Calculations on Y4TaN5 (space group I4) with r²SCAN yield an a-axis lattice constant of 7.505 Å and a c-axis lattice parameter of 4.859 Å.